With HSE06, we obtain for the As–vacancy pair in silicon (in its lowest form at each charge) (remark: the spin is unsure) a change in formation energy at a hydrostatic volume change of -1.5% (charge -1, Fermi level at the valence band top) of -220 meV, a change in formation energy at a hydrostatic volume change of +1.5% (charge -1, Fermi level at the valence band top) of 194 meV, a change in formation energy at +2% biaxial strain in the (001) plane in the most favourable orientation (charge -1, Fermi level at the valence band top) of -60 meV and a change in formation energy at +1% strain under uniaxial stress along [110] in the most favourable orientation (charge -1, Fermi level at the valence band top) of -37 meV.

With HSE06, we obtain for a Zr substitutional on Hf in polar orthorhombic hafnia [Pca2$_1$, no. 29] (in its lowest form at each charge) (remark: not checked against measurements) a change in formation energy at a hydrostatic volume change of -1.5% (charge 0) of 9 meV, a change in formation energy at a hydrostatic volume change of +1.5% (charge 0) of -9 meV, a change in formation energy at -2% biaxial strain in the (001) plane (charge 0) of 17 meV, a change in formation energy at +2% biaxial strain in the (001) plane (charge 0) of -17 meV, a change in formation energy at -1% strain under uniaxial stress along [100] (charge 0) of 3 meV and a change in formation energy at +1% strain under uniaxial stress along [100] (charge 0) of -3 meV.

Calculations on a defect pair of a Ge substitutional on Al and a C substitutional on N in aluminum nitride (in its lowest form at each charge) with HSE06 (remark: not checked against measurements) yield a change in formation energy at a hydrostatic volume change of -1.5% (charge -2, Fermi level at the valence band top) of 242 meV, a change in formation energy at a hydrostatic volume change of +1.5% (charge -2, Fermi level at the valence band top) of -245 meV, a change in formation energy at -2% biaxial strain in the (001) plane (charge -2, Fermi level at the valence band top) of 619 meV, a change in formation energy at +2% biaxial strain in the (001) plane (charge -2, Fermi level at the valence band top) of -690 meV, a change in formation energy at -1% strain under uniaxial stress along [100] in the most favourable orientation (charge -2, Fermi level at the valence band top) of 114 meV and a change in formation energy at +1% strain under uniaxial stress along [100] in the most favourable orientation (charge -2, Fermi level at the valence band top) of -142 meV.

With HSE06, we obtain for a defect pair of interstitial O and a Cl substitutional on O in alpha-aluminum oxide [R$\bar{3}$c, no. 167] (in its lowest form at each charge) (remark: not checked against measurements) a change in formation energy at a hydrostatic volume change of -1.5% (charge -1, Fermi level at the valence band top) of 523 meV, a change in formation energy at a hydrostatic volume change of +1.5% (charge -1, Fermi level at the valence band top) of -517 meV, a change in formation energy at -2% biaxial strain in the (001) plane (charge -1, Fermi level at the valence band top) of 1132 meV, a change in formation energy at +2% biaxial strain in the (001) plane (charge -1, Fermi level at the valence band top) of -1331 meV, a change in formation energy at -1% strain under uniaxial stress along [100] in the most favourable orientation (charge -1, Fermi level at the valence band top) of 190 meV and a change in formation energy at +1% strain under uniaxial stress along [100] in the most favourable orientation (charge -1, Fermi level at the valence band top) of -241 meV.

With HSE06, we obtain for a Cr substitutional on Ga in gallium(III) nitride (in its lowest form at each charge) (remark: not checked against measurements) a change in formation energy at a hydrostatic volume change of -1.5% (charge -1, Fermi level at the valence band top) of 81 meV, a change in formation energy at a hydrostatic volume change of +1.5% (charge -1, Fermi level at the valence band top) of -81 meV, a change in formation energy at -2% biaxial strain in the (001) plane (charge -1, Fermi level at the valence band top) of 146 meV, a change in formation energy at +2% biaxial strain in the (001) plane (charge -1, Fermi level at the valence band top) of -333 meV, a change in formation energy at -1% strain under uniaxial stress along [100] in the most favourable orientation (charge -1, Fermi level at the valence band top) of -14 meV and a change in formation energy at +1% strain under uniaxial stress along [100] in the most favourable orientation (charge -1, Fermi level at the valence band top) of -73 meV.

With HSE06, we obtain for a defect pair of the H interstitial and a Si substitutional on Ga in gallium(III) phosphide (in its lowest form at each charge) (remark: the pair may not be bound; not checked against measurements) a change in formation energy at a hydrostatic volume change of -1.5% (charge +2, Fermi level at the valence band top) of 79 meV, a change in formation energy at a hydrostatic volume change of +1.5% (charge +2, Fermi level at the valence band top) of -77 meV, a change in formation energy at -2% biaxial strain in the (001) plane in the most favourable orientation (charge +2, Fermi level at the valence band top) of 244 meV, a change in formation energy at +2% biaxial strain in the (001) plane in the most favourable orientation (charge +2, Fermi level at the valence band top) of 110 meV, a change in formation energy at -1% strain under uniaxial stress along [110] in the most favourable orientation (charge +2, Fermi level at the valence band top) of 133 meV and a change in formation energy at +1% strain under uniaxial stress along [110] in the most favourable orientation (charge +2, Fermi level at the valence band top) of 2 meV.

Calculations on a Pt substitutional on Si in β-silicon nitride (in its lowest form at each charge) with HSE06 (remark: the supercell may bias an open shell's anisotropy; not checked against measurements) yield a change in formation energy at a hydrostatic volume change of -1.5% (charge +1, Fermi level at the valence band top) of 135 meV, a change in formation energy at a hydrostatic volume change of +1.5% (charge +1, Fermi level at the valence band top) of -139 meV, a change in formation energy at -2% biaxial strain in the (001) plane (charge +1, Fermi level at the valence band top) of 251 meV, a change in formation energy at +2% biaxial strain in the (001) plane (charge +1, Fermi level at the valence band top) of -331 meV, a change in formation energy at -1% strain under uniaxial stress along [100] in the most favourable orientation (charge +1, Fermi level at the valence band top) of -48 meV and a change in formation energy at +1% strain under uniaxial stress along [100] in the most favourable orientation (charge +1, Fermi level at the valence band top) of -167 meV.

Calculations on a defect pair of a vacancy on the O sublattice and a Mg substitutional on Zr in monoclinic zirconium dioxide (in its lowest form at each charge) with HSE06 (remark: not checked against measurements) yield a change in formation energy at a hydrostatic volume change of -1.5% (charge -2, Fermi level at the valence band top) of 1 meV, a change in formation energy at a hydrostatic volume change of +1.5% (charge -2, Fermi level at the valence band top) of 16 meV, a change in formation energy at -2% biaxial strain in the (001) plane (charge -2, Fermi level at the valence band top) of 186 meV, a change in formation energy at +2% biaxial strain in the (001) plane (charge -2, Fermi level at the valence band top) of -173 meV, a change in formation energy at -1% strain under uniaxial stress along [100] (charge -2, Fermi level at the valence band top) of 75 meV and a change in formation energy at +1% strain under uniaxial stress along [100] (charge -2, Fermi level at the valence band top) of -78 meV.

Calculations on a Zn substitutional on Si in β-silicon carbide (in its lowest form at each charge) with HSE06 (remark: not checked against measurements) yield a change in formation energy at a hydrostatic volume change of -1.5% (charge 0) of 112 meV, a change in formation energy at a hydrostatic volume change of +1.5% (charge 0) of -112 meV, a change in formation energy at -2% biaxial strain in the (001) plane in the most favourable orientation (charge 0) of 83 meV, a change in formation energy at +2% biaxial strain in the (001) plane in the most favourable orientation (charge 0) of -300 meV and a change in formation energy at -1% strain under uniaxial stress along [110] in the most favourable orientation (charge 0) of 20 meV.

Calculations on a defect pair of the H interstitial and a Mg substitutional on Ga in monoclinic gallium(III) oxide (in its lowest form at each charge) with HSE06 (remark: the supercell may bias an open shell's anisotropy; not checked against measurements) yield a change in formation energy at a hydrostatic volume change of -1.5% (charge +1, Fermi level at the valence band top) of 94 meV, a change in formation energy at a hydrostatic volume change of +1.5% (charge +1, Fermi level at the valence band top) of -98 meV, a change in formation energy at -2% biaxial strain in the (001) plane (charge +1, Fermi level at the valence band top) of 212 meV, a change in formation energy at +2% biaxial strain in the (001) plane (charge +1, Fermi level at the valence band top) of -104 meV, a change in formation energy at -1% strain under uniaxial stress along [100] (charge +1, Fermi level at the valence band top) of 40 meV and a change in formation energy at +1% strain under uniaxial stress along [100] (charge +1, Fermi level at the valence band top) of -36 meV.

With HSE06, we obtain for a defect pair of a B substitutional on Mg and a B substitutional on Mg in magnesia (in its lowest form at each charge) (remark: the supercell may bias an open shell's anisotropy; not checked against measurements) a change in formation energy at a hydrostatic volume change of -1.5% (charge -1, Fermi level at the valence band top) of 166 meV, a change in formation energy at a hydrostatic volume change of +1.5% (charge -1, Fermi level at the valence band top) of -170 meV, a change in formation energy at -2% biaxial strain in the (001) plane in the most favourable orientation (charge -1, Fermi level at the valence band top) of -193 meV, a change in formation energy at +2% biaxial strain in the (001) plane in the most favourable orientation (charge -1, Fermi level at the valence band top) of -573 meV, a change in formation energy at -1% strain under uniaxial stress along [110] in the most favourable orientation (charge -1, Fermi level at the valence band top) of -156 meV and a change in formation energy at +1% strain under uniaxial stress along [110] in the most favourable orientation (charge -1, Fermi level at the valence band top) of -177 meV.

With HSE06, we obtain for a defect pair of a vacancy on the O sublattice and a N substitutional on O in ordered Hf$_{0.5}$Zr$_{0.5}$O$_2$ [Pc, no. 7] (an ordered alloy, in its lowest form at each charge) (remark: not checked against measurements) a change in formation energy at a hydrostatic volume change of -1.5% (charge -1, Fermi level at the valence band top) of 10 meV, a change in formation energy at a hydrostatic volume change of +1.5% (charge -1, Fermi level at the valence band top) of -10 meV, a change in formation energy at -2% biaxial strain in the (001) plane (charge -1, Fermi level at the valence band top) of 36 meV, a change in formation energy at +2% biaxial strain in the (001) plane (charge -1, Fermi level at the valence band top) of -62 meV, a change in formation energy at -1% strain under uniaxial stress along [100] (charge -1, Fermi level at the valence band top) of -25 meV and a change in formation energy at +1% strain under uniaxial stress along [100] (charge -1, Fermi level at the valence band top) of 20 meV.